Computed values

1. Si$_{2}$GeC (space group I2$_{1}$2$_{1}$2$_{1}$): SCAN formation energy 0.2 eV per atom
2. ZrSnSe$_{3}$S, isolated sheet: GGA-PBE (remark: doubtful: it includes the strain energy of another functional's geometry) formation energy -0.8 eV per atom